r2SCAN + T-matrix and Boltzmann transport run on diamond cubic Si (space group Fd-3m), Y on Si's site, charge +1, Y relaxed off the site, no free-carrier scattering (remark: this method missed its lab check on dopants that give free carriers; rough, as its electronic state depends on the k-points; sensitive to a small gap between the defect's levels) finished: lattice thermal conductivity at 300 K (1e17 defects/cm³) = 163 W/(m K), lattice thermal conductivity at 300 K (1e18 defects/cm³) = 153 W/(m K), lattice thermal conductivity at 300 K (1e19 defects/cm³) = 116 W/(m K), lattice thermal conductivity at 300 K (1e20 defects/cm³) = 53.8 W/(m K)